Cu(100) with a single Cu adatom
functional: transition-state theory on PBEsol with r2SCAN+rVV10's prefactor
remark: the same calculation in r2SCAN+rVV10 missed its lab check on barriers
k_hop per path along the easiest direction (T = 25 °C): 84 s⁻¹
k_hop per path along the easiest direction (T = 100 °C): 12000 s⁻¹
k_hop per path along the easiest direction (T = 250 °C): 3.2e+06 s⁻¹
k_hop per path along the easiest direction (T = 400 °C): 7.1e+07 s⁻¹

one copper adatom on a 1×1 commensurate platinum overlayer two atomic layers thick on Ru(0001)
functional: transition-state theory on r2SCAN+rVV10
remark: not checked against measurements; the added element's arrangement is assumed; only a scale, as the barrier is under 3 kT
k_hop per path along the easiest direction (T = 400 °C): 1.4e+11 s⁻¹